compound	symmetry	case	theory	remark	result
Cu	Fm-3m	Ir on Cu's site at the 1/2⟨110⟩ edge dislocation, Burgers vector 1/2⟨110⟩, line along ⟨112⟩, glide plane (111), one defect per 8.7 Å of line	DFT-PBEsol	-	distance from Ir to its nearest atom (in the bulk) 2.55 Å; Löwdin charge of Ir (in the bulk) -0.47 e
vacuum-separated HfO2 (010) slab containing 4 cation planes and constructed from the non-centrosymmetric orthorhombic structure (space group Pca2_1)	-	polar axis along c, 2 H2O adsorbed on each surface per 26 Å² cell	r²SCAN+rVV10	not checked against measurements; sensitive to the arrangement of H; the k-mesh can miss a band edge	ionisation energy (mean of both faces) 7.27 eV; electron affinity (mean of both faces) 2.21 eV; calculated band gap (counting any surface states) 5.1 eV
InAs (indium arsenide)	-	In-site Mg, -1 charge state, excluding phonon scattering by free carriers	r²SCAN + T-matrix and Boltzmann transport	this method missed its lab check on dopants that give free carriers; the defect's scattering is probably a little low; the change in the bonds probably reaches beyond the atoms calculated; the host's gap nearly or wholly closes in this functional	threshold defect concentration (lowering the lattice thermal conductivity at 300 K by 10%) 2.4e+19 cm⁻³; threshold defect concentration (lowering the lattice thermal conductivity at 300 K by 50%) 3.7e+20 cm⁻³
bixbyite In2O3	Ia-3	Mo on In's site, on the In site with 6 O neighbours at a mean 2.19 Å, net spin 0 μB at charge +3 and 1 μB at charge +2	DD-r²SCAN	such values missed their lab check	vertical emission energy if radiative (electron capture at charge +3) 0.64 eV; vertical photoionization energy (electron release from charge +2) 2.52 eV
Ru (ruthenium)	P6_3/mmc	(0001) cleavage with Ca replacing Ru atoms at the fracture plane, 3.95 Ca atoms/nm² (1 per 4 primitive surface cells), charge-neutral supercell, cleaved between atomic layers 2.13 Å apart	r²SCAN+rVV10 on r²SCAN geometries	the same calculation in r2SCAN missed its lab check	change in the relaxed work of separation per Ca atom (its segregation energy from the crystal to the new surface, negative if it embrittles) -3.70 eV; relative change in the relaxed work of separation (from the pure crystal's) -35.8 %
a Si dangling bond (backed by three O) near the interface of SiO2 on Si(001) (model 4)	-	3.3 Å into the amorphous SiO2 from interface 1, total charge 0, reaction: Si• + H2 → Si-H + H	RPBE + transition-state theory with a kT/h prefactor	one path at one site in one model; the same calculation in HSE06 missed its lab check	log10 of the zero-point-corrected forward rate per second (at 125 °C) 6.4; log10 of the zero-point-corrected forward rate per second (at 400 °C) 9.3
OH/NH-terminated β-Si3N4(0001) (6.0 OH/nm², 6.0 NH/nm²)	-	etch step (*N)SiF3 + HF(g) + NH3(g) → *NH + NH3(g) + SiF4(g) (HF breaking the last Si-N back bond, with NH3 as the proton's relay; once the site has reacted with 2 HF), A_cell = 1.50 nm²	r²SCAN+rVV10	the surface is metastable, as it has a lower form	zero-point correction to the transition-state energy (relative to the separated reactants) 0.12 eV; zero-point correction to the reaction energy (from the separated reactants to the separated products) 0.09 eV
TiBr4 on the bare tungsten (110) surface	-	intact molecule, surface coverage 0.88 nm^-2	r²SCAN+rVV10	partly dissociated, with a bond stretched by over 18%; at best metastable, as a reacted form is lower in r2SCAN+rVV10	deformation energy of the surface 0.30 eV; deformation energy of the adsorbate 4.78 eV; interaction energy of the deformed adsorbate and surface -9.44 eV; nonlocal dispersion term of the adsorption energy -1.00 eV; zero-point energy change on adsorption 0.00 eV; highest harmonic wavenumber of the adsorbate 295 cm-1
a-In-Ga-O (cation ratio In:Ga = 1:1)	-	O atom (bonded to 2 In and 1 Ga; 3.22 Å from the defect) at an O vacancy (charge 0; the missing O was bonded to 2 In and 1 Ga; nearest metals In at 1.6 Å, In at 1.8 Å, Ga at 2.2 Å, Ga at 3.6 Å and Ga at 3.7 Å)	HSE06 on r²SCAN geometries	such values missed their lab check; a learned potential made the glass	quadrupole coupling C_Q of ¹⁷O 5.10 MHz
MgO	Fm-3m	Hf on Mg's site, in its lowest form at each charge	DFT-HSE06	not checked against measurements	transition level above valence band (+1/0) 6.36 eV; pressure coefficient of the transition level's height above the valence band (+1/0) 7 meV/GPa; pressure coefficient of the transition level's depth below the conduction band (+1/0) 58 meV/GPa
amorphous Al2O3 surface with an OH density of 7.2 nm⁻²	-	full inhibitor layer of phenol (bound by phenol + OH* → C6H5O* + H2O), 1.11 nm² supercell, coverage of 3.6 molecules/nm²	optB88-vdW//r²SCAN+rVV10	r2SCAN+rVV10 missed its lab check on layers' densities and losses; one patch of a glass that a learned potential made; the slab has a lower form	mean reaction energy per molecule -0.51 eV; reaction energy of putting back the most weakly held molecule -0.49 eV
wurtzite-type AlN with gadolinium substituted on 16.7% of the cation sites	-	zero pressure, one Al40Gd8N48 SQS	r²SCAN+rVV10	not checked against measurements	lattice constant a 3.227 Å; lattice constant c 5.106 Å
Al(N(CH3)2)2(ads) on CoAl(110) terminated by a mixed Al/Co layer	-	-	optB88-vdW//rev-vdW-DF2	the same calculation in rev-vdW-DF2 missed its lab check	formation energy (against Al(s), CH4(g), NH3(g) and H2(g)) 0.85 eV
sodium interstitial in amorphous Ta50Si20N30	-	starting positions at the largest voids, after relaxation, mean over sites	RPBE on r²SCAN geometries	the same calculation in r2SCAN missed its lab check; a learned potential made the glass; some hops don't start from their lowest state; single hops understate the barrier to diffusion	barrier of the easiest single hop 1.79 eV; solution energy at the easiest hop's saddle (against bulk Na) 3.04 eV
borophosphosilicate glass (BPSG) with 3 B and 2 P atoms per 14 Si atoms (Si28B6P4O75 cell)	-	one He atom, at the limiting constriction of one cell, ringed by 4 Si, 1 B, 2 P and 7 O atoms, centre 2.03 Å from the nearest atom of the unperturbed matrix, nearest contact He–O at 2.33 Å	PBE0-D3(BJ) on r²SCAN+rVV10 geometries	not checked against measurements; the glass is a bond-switching model	barrier to permeation (highest point of the easiest path through the glass, relative to the free gas) 0.35 eV; barrier to diffusion (highest point of the easiest path through the glass, relative to the lowest site) 0.40 eV
InGaZnO4 (IGZO)	P2/m	In-site Sn adjacent to a vacant In site, Ga and Zn ordered in rows, charge -1, spin 1/2, on the In site with 6 O at a mean 2.19 Å and the In site with 6 O at a mean 2.19 Å, about C1 symmetry, nucleus: O with 1 Zn at 2.02 Å and 2 In at 2.23 Å, with the most spin	DFT-HSE06	-	net p spin on the atom (in its PAW sphere) 0.724 electrons
BaTiO3 with the perovskite structure	-	orthorhombic Amm2 film, (001) epitaxy, isotropic in-plane strain +1%, pseudocubic b ≥ a	DFT-PBEsol	not checked against measurements	lattice constant a 4.030 Å; lattice constant b 4.030 Å; lattice constant c 3.937 Å; volume per formula unit 63.93 Å³; mean bond angle at the anions that join octahedra 172.2 degrees
Si	Fd-3m	Ni on Si's site at the Frank partial of interstitial type, Burgers vector 1/3⟨111⟩, line along ⟨110⟩, fault plane (111), core structure: 5/7 ring, with every atom fourfold, one defect per 15.4 Å of line	dielectric-dependent r²SCAN hybrid on r²SCAN geometries	the same calculation in r2SCAN missed its lab check	binding energy to the dislocation (positive if they attract, Fermi level at mid-gap, charge 0 at the core and -1 in the bulk) 1.75 eV
wurtzite-type Al0.75Sc0.25N with lutetium substituted on 12.5% of the cation sites	-	zero pressure, one Al30Sc12Lu6N48 SQS	r²SCAN+rVV10	-	volume per cation site 23.72 Å³; c/a ratio 1.513; mean internal parameter u 0.3991
AlN (aluminum nitride)	-	N-site H, q = +2, n_def = 1 × 10²⁰ cm⁻³, no scattering by free carriers	HSE06 (partly with r²SCAN force constants) + T-matrix and Boltzmann transport	the same calculation in r2SCAN missed its lab check on dopants that give free carriers	mean phonon-defect scattering rate from the mass change alone (2 THz) 0.025 ns⁻¹; mean phonon-defect scattering rate from the mass change alone (3 THz) 0.12 ns⁻¹; mean phonon-defect scattering rate from the mass change alone (4 THz) 0.35 ns⁻¹; mean phonon-defect scattering rate from the mass change alone (6 THz) 1.6 ns⁻¹; mean phonon-defect scattering rate from the mass change alone (8 THz) 7.4 ns⁻¹; mean phonon-defect scattering rate from the mass change alone (12 THz) 5.7 ns⁻¹
a-In-Zn-O (cation ratio In:Zn = 1:3)	-	O atom (bonded to 4 Zn; 3.39 Å from the defect) at an O vacancy (charge +2; the missing O was bonded to 2 In and 2 Zn; nearest metals In at 2.1 Å, Zn at 2.6 Å, Zn at 2.6 Å, In at 2.7 Å and Zn at 3.2 Å)	DFT-r2SCAN	such values missed their lab check; a learned potential made the glass; includes a lasting rearrangement of the glass	quadrupole coupling C_Q of ¹⁷O 4.16 MHz; field-gradient asymmetry η 0.16
the aqueous conversion of [Ta(C2O4)(OH)4]⁻ (distorted octahedral, singlet, ligand bound by 2 carboxyl O) to [TaO(C2O4)(OH)2(H2O)]⁻ (octahedral, singlet, ligand bound by 2 carboxyl O)	-	balanced by liquid water; ligand, in any protonation state: oxalate	ωB97M-V/SMD//B3LYP-D4 with no outer waters	not checked against measurements	standard Gibbs energy change at 25 °C 3.6 kJ/mol
H2 surface species on C54-TiSi2(131) with Si and Ti in the outermost layer (axis lengths a < b < c)	-	-	detailed balance with unit sticking on RPBE//rev-vdW-DF2	the same calculation in rev-vdW-DF2 missed its lab check on binding energies	log10 of the desorption rate constant in s⁻¹ (200 °C) 12.7; log10 of the desorption rate constant in s⁻¹ (300 °C) 12.8; log10 of the desorption rate constant in s⁻¹ (400 °C) 12.9
amorphous WO3 with 4.1 × 10¹⁴ OH/cm² (model of W native oxide)	-	reaction Hf(OiPr)4 → Hf(OiPr)3* + OiPr* (Hf(OiPr)4 = tetraisopropoxohafnium), in-plane cell area 1.46 nm²	rev-vdW-DF2//r²SCAN+rVV10	not checked against measurements; one patch of a glass that a learned potential made	reaction energy (from the separated reactants to the adsorbed products) -1.42 eV